Relaxed structures from a DFT study of the reaction CH2CH(CH3)2* → H* + CH2C(CH3)2(g) (β-hydride elimination; the group's β H atom goes to a surface Ge atom that is two bonds from its site) at the two atoms of one dimer (Ge-CH2CH(CH3)2 and Ge-H) on otherwise clean Si(001)-2×1, with its top layer of Ge

They can include metastable forms, forms that only their symmetry keeps from distorting, and reference structures, such as a clean host or a free molecule. Many lattices were held, and may come from another functional. Learned potentials proposed many of the starting structures, and made any amorphous part.

A slab (16 Ge, 36 H and 96 Si atoms), relaxed in r2SCAN+rVV10 with the first 64 atoms held:
148
Lattice="15.3748 0 0 0 15.3748 0 0 0 27.5" pbc="T T F"
H 1.922 0.789 6
H 5.766 0.789 6
H 9.609 0.789 6
H 13.453 0.789 6
H 1.922 3.055 6
H 5.766 3.055 6
H 9.609 3.055 6
H 13.453 3.055 6
H 1.922 4.633 6
H 5.766 4.633 6
H 9.609 4.633 6
H 13.453 4.633 6
H 1.922 6.899 6
H 5.766 6.899 6
H 9.609 6.899 6
H 13.453 6.899 6
H 1.922 8.476 6
H 5.766 8.476 6
H 9.609 8.476 6
H 13.453 8.476 6
H 1.922 10.742 6
H 5.766 10.742 6
H 9.609 10.742 6
H 13.453 10.742 6
H 1.922 12.32 6
H 5.766 12.32 6
H 9.609 12.32 6
H 13.453 12.32 6
H 1.922 14.586 6
H 5.766 14.586 6
H 9.609 14.586 6
H 13.453 14.586 6
Si 1.922 1.922 6.968
Si 5.766 1.922 6.968
Si 9.609 1.922 6.968
Si 13.453 1.922 6.968
Si 1.922 5.766 6.968
Si 5.766 5.766 6.968
Si 9.609 5.766 6.968
Si 13.453 5.766 6.968
Si 1.922 9.609 6.968
Si 5.766 9.609 6.968
Si 9.609 9.609 6.968
Si 13.453 9.609 6.968
Si 1.922 13.453 6.968
Si 5.766 13.453 6.968
Si 9.609 13.453 6.968
Si 13.453 13.453 6.968
Si 0 1.922 8.327
Si 3.844 1.922 8.327
Si 7.687 1.922 8.327
Si 11.531 1.922 8.327
Si 0 5.766 8.327
Si 3.844 5.766 8.327
Si 7.687 5.766 8.327
Si 11.531 5.766 8.327
Si 0 9.609 8.327
Si 3.844 9.609 8.327
Si 7.687 9.609 8.327
Si 11.531 9.609 8.327
Si 0 13.453 8.327
Si 3.844 13.453 8.327
Si 7.687 13.453 8.327
Si 11.531 13.453 8.327
Si 3.861 0 9.686
Si 15.328 -0.001 9.681
Si 3.892 3.843 9.682
Si 7.667 3.843 9.677
Si 11.573 3.844 9.681
Si 15.358 3.844 9.685
Si 3.859 7.687 9.685
Si 7.646 7.687 9.682
Si 11.551 7.689 9.678
Si 15.326 7.688 9.683
Si 3.889 11.532 9.68
Si 7.675 11.534 9.68
Si 11.578 11.532 9.684
Si 15.355 11.531 9.686
Si 7.639 15.373 9.684
Si 11.543 15.37 9.681
Si 1.901 0.001 10.962
Si 1.944 3.845 10.962
Si 9.62 3.847 10.955
Si 1.9 7.689 10.963
Si 9.599 7.684 10.956
Si 1.941 11.531 10.961
Si 9.627 11.531 10.963
Si 9.589 15.371 10.965
Si 5.747 0.004 11.124
Si 5.786 3.839 11.115
Si 13.467 3.846 11.114
Si 5.751 7.683 11.114
Si 13.432 7.694 11.117
Si 5.786 11.535 11.106
Si 13.47 11.525 11.124
Si 13.43 15.364 11.108
Si 1.924 1.923 12.297
Si 9.574 1.921 12.274
Si 1.922 5.767 12.298
Si 9.609 5.765 12.277
Si 1.919 9.611 12.299
Si 9.642 9.609 12.276
Si 9.606 13.449 12.31
Si 1.92 13.453 12.295
Si 5.779 1.923 12.524
Si 13.464 1.912 12.494
Si 5.765 5.763 12.509
Si 13.452 5.767 12.508
Si 5.75 9.613 12.495
Si 13.436 9.609 12.527
Si 5.762 13.449 12.511
Si 13.45 13.45 12.517
Si 11.445 1.942 13.728
Si 7.785 5.765 13.749
Si 11.434 5.764 13.75
Si 7.767 9.579 13.728
Si 0.074 1.789 13.787
Si 7.788 1.839 13.787
Si 3.775 2.054 13.786
Si 3.772 5.637 13.788
Si 0.071 5.895 13.786
Si 0.068 9.478 13.788
Si 3.768 9.74 13.789
Si 11.426 9.692 13.792
Si 3.768 13.327 13.785
Si 11.458 13.308 13.806
Si 0.074 13.576 13.787
Si 7.749 13.588 13.803
Ge 2.912 0.004 14.599
Ge 0.931 3.843 14.594
Ge 2.91 7.687 14.601
Ge 0.936 11.525 14.603
Ge 8.672 11.575 14.625
Ge 10.527 15.322 14.621
Ge 8.329 3.818 15.008
Ge 10.818 3.843 15.022
Ge 8.398 7.682 15.029
Ge 10.889 7.711 15.008
Ge 8.15 0.023 15.392
Ge 3.314 3.844 15.401
Ge 0.525 7.686 15.401
Ge 3.324 11.535 15.401
Ge 11.05 11.502 15.403
Ge 0.527 15.371 15.4
H 7.792 3.845 16.448
H 11.402 3.815 16.443
H 7.808 7.712 16.447
H 11.414 7.685 16.453

A slab (16 Ge, 34 H and 96 Si atoms), relaxed in r2SCAN+rVV10 with the first 64 atoms held:
146
Lattice="15.3748 0 0 0 15.3748 0 0 0 27.5" pbc="T T F"
H 1.922 0.789 6
H 5.766 0.789 6
H 9.609 0.789 6
H 13.453 0.789 6
H 1.922 3.055 6
H 5.766 3.055 6
H 9.609 3.055 6
H 13.453 3.055 6
H 1.922 4.633 6
H 5.766 4.633 6
H 9.609 4.633 6
H 13.453 4.633 6
H 1.922 6.899 6
H 5.766 6.899 6
H 9.609 6.899 6
H 13.453 6.899 6
H 1.922 8.476 6
H 5.766 8.476 6
H 9.609 8.476 6
H 13.453 8.476 6
H 1.922 10.742 6
H 5.766 10.742 6
H 9.609 10.742 6
H 13.453 10.742 6
H 1.922 12.32 6
H 5.766 12.32 6
H 9.609 12.32 6
H 13.453 12.32 6
H 1.922 14.586 6
H 5.766 14.586 6
H 9.609 14.586 6
H 13.453 14.586 6
Si 1.922 1.922 6.968
Si 5.766 1.922 6.968
Si 9.609 1.922 6.968
Si 13.453 1.922 6.968
Si 1.922 5.766 6.968
Si 5.766 5.766 6.968
Si 9.609 5.766 6.968
Si 13.453 5.766 6.968
Si 1.922 9.609 6.968
Si 5.766 9.609 6.968
Si 9.609 9.609 6.968
Si 13.453 9.609 6.968
Si 1.922 13.453 6.968
Si 5.766 13.453 6.968
Si 9.609 13.453 6.968
Si 13.453 13.453 6.968
Si 0 1.922 8.327
Si 3.844 1.922 8.327
Si 7.687 1.922 8.327
Si 11.531 1.922 8.327
Si 0 5.766 8.327
Si 3.844 5.766 8.327
Si 7.687 5.766 8.327
Si 11.531 5.766 8.327
Si 0 9.609 8.327
Si 3.844 9.609 8.327
Si 7.687 9.609 8.327
Si 11.531 9.609 8.327
Si 0 13.453 8.327
Si 3.844 13.453 8.327
Si 7.687 13.453 8.327
Si 11.531 13.453 8.327
Si 3.86 0 9.684
Si 7.639 -0.001 9.684
Si 15.329 -0.001 9.679
Si 3.893 3.843 9.682
Si 7.672 3.843 9.682
Si 11.571 3.844 9.684
Si 15.36 3.843 9.683
Si 3.858 7.688 9.683
Si 7.646 7.687 9.683
Si 11.548 7.688 9.681
Si 15.326 7.689 9.682
Si 3.89 11.532 9.679
Si 7.676 11.533 9.681
Si 11.579 11.532 9.684
Si 15.358 11.531 9.684
Si 11.542 15.372 9.681
Si 1.901 0 10.96
Si 9.59 0.001 10.965
Si 1.944 3.843 10.961
Si 9.622 3.846 10.969
Si 1.9 7.689 10.961
Si 9.597 7.684 10.965
Si 1.943 11.531 10.961
Si 9.628 11.531 10.964
Si 5.745 0.003 11.12
Si 5.786 3.837 11.115
Si 13.47 3.845 11.111
Si 5.748 7.687 11.111
Si 13.433 7.694 11.115
Si 5.787 11.539 11.106
Si 13.474 11.528 11.12
Si 13.432 15.366 11.106
Si 1.923 1.921 12.296
Si 9.57 1.922 12.29
Si 1.922 5.766 12.294
Si 9.61 5.766 12.295
Si 1.92 9.61 12.297
Si 9.648 9.608 12.286
Si 1.922 13.453 12.295
Si 9.609 13.453 12.303
Si 5.776 1.919 12.521
Si 13.47 1.914 12.492
Si 5.757 5.767 12.502
Si 13.46 5.765 12.502
Si 5.748 9.616 12.493
Si 13.442 9.612 12.521
Si 5.766 13.453 12.511
Si 13.453 13.453 12.511
Si 11.46 1.949 13.736
Si 7.76 9.584 13.734
Si 0.076 1.787 13.787
Si 7.777 1.827 13.791
Si 3.774 2.052 13.784
Si 3.769 5.638 13.784
Si 7.763 5.767 13.751
Si 11.455 5.763 13.752
Si 0.074 5.893 13.784
Si 0.069 9.479 13.785
Si 3.768 9.743 13.789
Si 11.441 9.705 13.79
Si 3.77 13.328 13.785
Si 11.462 13.315 13.796
Si 0.074 13.577 13.785
Si 7.757 13.593 13.797
Ge 2.909 0.004 14.598
Ge 0.933 3.841 14.595
Ge 2.91 7.689 14.597
Ge 0.934 11.526 14.598
Ge 8.681 11.58 14.617
Ge 10.54 15.328 14.618
Ge 8.296 3.813 15.001
Ge 10.804 3.846 15.02
Ge 8.416 7.685 15.016
Ge 10.925 7.719 15.002
Ge 8.16 0.017 15.398
Ge 3.317 3.844 15.398
Ge 0.525 7.686 15.398
Ge 3.319 11.537 15.401
Ge 11.06 11.516 15.397
Ge 0.524 15.369 15.401
H 7.773 3.843 16.446
H 11.447 7.691 16.448
